Calculated properties

DFT-PBEsol run on SrGa2P2 [P63/mmc] finished: bulk modulus K = 66 GPa
DFT-HSE06 run on CdZn3Se2Te2 [Pm] finished: calculated minimum direct band gap = 1.509 eV
RPA@r²SCAN run on Hf2SiO [P63/mmc] finished: heat of formation = -1.36 eV/atom
PET-OMat-S (machine-learned potential) run on Sc2MoO6 [I-42m] finished: second-order elastic constant C44 = 48.22 GPa, polycrystalline Poisson's ratio ν (Hill average) = 0.332, vL (polycrystal) = 7.148 km/s, vt (polycrystal) = 3.586 km/s, Debye temperature (elastic) = 517.2 K